PtIrTe3 (R-3m, no. 166)
functional: r2SCAN+D4
computed band gap: 0.00 eV

Mg3MnTe4 (P-3m1, no. 164)
functional: HSE06
computed band gap: 1.53 eV

NdSbTe (P4/nmm, no. 129)
functional: r2SCAN+rVV10
remark: 4f levels left out
computed band gap: 0.00 eV

Ra2CoO3 (Immm, no. 71)
functional: HSE06
computed band gap: 2.29 eV